Crystal, Space group, System, observed, Functional, Remark, Mean electron effective mass [electron masses]
4H-silicon carbide, -, (0001)-plane biaxial strain: +2%, "unstrained SiC (4H, P63mc): electron mass 0.36 m_e (conductivity)", DFT (PBE), doubtful: the result may have an error that comes from the set-up or the analysis, 0.35
BiSb3Te6, -, "nanosheet, biaxial strain ε_∥ = +1.5%", -, PBE+D3(BJ), -, 0.09
monoclinic Ga2Al2GeO8, C2/m, under uniaxial strain of -1.2% in the [001] direction, -, DFT (PBE), -, 0.32
monoclinic ordered GeS0.25Se0.5Te0.25, Pm, -, -, DFT-LDA, doubtful, 0.21
Ba3Ti2SnO9, Cmmm, +3.38% shear strain between [010] and [100], -, PBE+U, doubtful, 1.40
trigonal PbCdTe2, P3m1, -, -, DFT (PBEsol), doubtful, 0.32
tetragonal Ba2MgCl4I2, I4/mmm, -, -, DFT (PBE), doubtful, 0.44
monoclinic Li4SiCS6, C2, -, -, DFT (PBEsol), doubtful, 1.15
orthorhombic BaPbZr2O6, Pmm2, (001)-plane biaxial strain: +1%, -, LAK, doubtful, 0.76
MgTiO3, C2/m, +3% biaxial strain in the (001) plane, -, rSCAN, -, 4.63
WMoO6, Cmmm, -, -, DFT (PBE), doubtful: the gap is so narrow that the bands may be inverted, 0.23
lithium niobite (LiNbO2), -, -, -, optB88-vdW, doubtful, 1.74
hexagonal ordered AgIn0.5Ga0.5O2, P-6m2, -, -, AM05, -, 0.28
monoclinic ordered Si2.5Ge0.5N4, Pm, (100)-plane biaxial strain: -0.8%, -, AM05, -, 0.73
orthorhombic magnesium germanium nitride, -, (001)-plane biaxial strain: -2.25%, -, TPSS, -, 0.24
rhombohedral CaZnPI, R3m, -, -, DFT (PBE), -, 0.50
wurtzite boron nitride, -, under uniaxial strain of -3% in the [0001] direction, -, PBEsol+D3(BJ), -, 0.40
Pb2TiSnO6, I4mm, "+1.6% biaxial strain in the (001) plane, other dimensions held", -, DFT-LDA, -, 0.32
monoclinic Sc5AlN6, C2/m, "uniaxial ε_[100] = +1%, ε_⊥ = 0", -, DFT (PBE), doubtful: the gap is so narrow that the bands may be inverted, 0.26
SiO2, C2221, -3% biaxial strain in the (100) plane, "SiO2 (amorphous): electron mass 0.5 m_e (film, tunnelling effective mass, thermally grown thin oxide, Fowler-Nordheim tunnelling)", r2SCAN meta-GGA, -, 0.53
rhombohedral Bi2FeAlO6, R3, (11-20)-plane biaxial strain: +0.8%, -, revTPSS, doubtful, 6.08
trigonal ordered ZnTe0.25S0.25Se0.5, P3m1, (0001)-plane biaxial strain: +2%, -, DFT-LDA, -, 0.11
monoclinic ordered Hf0.75Ti0.25S2, P2/m, -, -, WC, doubtful, 0.62
monoclinic ordered Rb0.4K0.6Cl, C2/m, -, -, DFT (PBEsol), -, 0.38
spinel MgRh2O4, Fd-3m, -, -, DFT (PBEsol), -, 0.57
orthorhombic YB3O6 (yttrium metaborate), Ibam, -, -, r2SCAN meta-GGA, -, 0.98
orthorhombic PbBiFeTiO6, Imm2, (001)-plane biaxial strain: +3%, -, DFT (PBEsol), -, 1.42
rhombohedral Cs2SnCl3I3, R3m, -, -, DFT (PBE), -, 0.38
trigonal BaSr2MgGe2O8, P-3m1, "biaxially strained by -4.5% in the (0001) plane, cell otherwise fixed", -, DFT (PBE), -, 0.41
Pb4HgS4Se, Cm, -, -, WC, -, 0.21
trigonal Al6PAs3Sb2, P3m1, pressure: 2 GPa, -, optB88-vdW, -, 0.16
Sr2HfTiO6, Fm-3m, -, -, mBJ, -, 0.94